With PBE, we obtain for monoclinic WTi3Si4 (space group Pm) (2.5 GPa) a calculated energy gap of 0.0 eV.
With r²SCAN, we obtain for orthorhombic Zr2NbN3 (space group Immm) (remark: doubtful: it includes the strain energy of another functional's geometry) a formation energy of -1.7 eV atom⁻¹.
Calculations on triclinic Re2O4Cl5 (space group P1) ((001) biaxial strain, ε∥ = +1.5%, ε⊥ = 0) with rev-vdW-DF2 yield a calculated energy gap of 0.6 eV.
Calculations on tetragonal SnZnO2 (space group P4mm) with vdW-DF yield a cell volume per atom of 18 Å^3/atom.
Calculations on TlInTe3 (space group R3m) with r²SCAN+rVV10 yield an electronic DOS in a window of about ±0.2 eV centered on the Fermi energy of 0.427 states/eV per atom.
Calculations on cubic Tl2KVF6 (space group Fm-3m) with PBEsol yield a formation energy of -2.4 eV atom⁻¹.
Calculations on hexagonal Co3NiCu3In (space group P-6m2) with PET-OMat-S (machine-learned potential) yield an elastic stiffness constant C44 of 43.56 GPa.
Calculations on orthorhombic MoReS3Se (space group Pmm2) with optB88-vdW (remark: doubtful: it includes the strain energy of another functional's geometry) yield a formation energy of -0.7 eV atom⁻¹.
With MACE-MPA-0 (machine-learned potential), we obtain for tetragonal Ba2ZrRuO6 (space group P4/mmm) a polycrystalline shear modulus in the Voigt-Reuss-Hill approximation of 77.71 GPa, a VRH-averaged elastic modulus E of 200.3 GPa, an elastic stiffness constant C11 of 262.7 GPa, an elastic stiffness constant C12 of 100.3 GPa, an elastic stiffness constant C13 of 104.4 GPa and an elastic stiffness constant C33 of 282.7 GPa.
With r²SCAN, we obtain for orthorhombic ordered Ge0.875Si0.125 (space group Amm2) ([001], [100] shear strain component = +4.5%) (remark: without LO-TO splitting) a highest-frequency Γ mode without LO–TO splitting of 400 1/cm.
Calculations on InGaPSb (space group R3m) with PBEsol yield a cell volume per atom of 27 Å^3/atom.
With RPBE, we obtain for LiGaAsCl (space group I212121) (+1% biaxial strain in the (010) plane) a strain energy of 0.504 meV per atom and a half-trace of the in-plane stress tensor (compression negative) of 0.312 GPa.
Calculations on a sheet of Sb8Se6Te5S (+2% biaxial strain in its plane) with LDA (remark: doubtful) yield a harmonic average of the effective mass of holes over crystal directions of 0.269 m₀.
Calculations on ZrTi3Nb2N6 (space group P4/mmm) with r²SCAN yield a formation energy of -1.7 eV atom⁻¹.
With r²SCAN, we obtain for NbSb2 (space group C2/m) (-1.6% biaxial strain in the (010) plane) an electronic DOS in a window of about ±0.2 eV centered on the Fermi energy of 0.140 states/eV per atom, a strain energy of 8.651 meV per atom and a half-trace of the in-plane stress tensor (compression negative) of -3.720 GPa.
With PBE, we obtain for a free-standing 2D crystal of HfZr2S6 (+1.5% in-plane uniaxial strain perpendicular to the shortest lattice vector) an ionization potential (IP) of 6.3 eV.